* Li2Ge2Te3 (Cm): r2SCAN calculated E_g^dir 1.35 eV
* silver niobium sulfide (AgNbS2) (R-3m): r²SCAN+rVV10 total magnetic moment per atom 0.0 μB per atom
* PbHClF2 (P21/m): r²SCAN+rVV10 formation enthalpy -1.9 eV per atom
* Li2CuBr2Cl (Cmc21): r²SCAN+rVV10 atomic volume 22 Å3/atom
* RbBr3 (rubidium tribromide) (P21): r²SCAN with spin-orbit coupling ΔE_valley (VBM, r2SCAN) 0.000 meV
* intermetallic HfTiRu2 (P4/mmm): r2SCAN total magnetic moment per atom 0.0 μB per atom
* rubidium tin fluoride (RbSnF3) (R3c): rev-vdW-DF2 formation enthalpy -2.6 eV per atom
* PbHfO3 (lead hafnium oxide) (R3c): r2SCAN formation enthalpy -2.8 eV per atom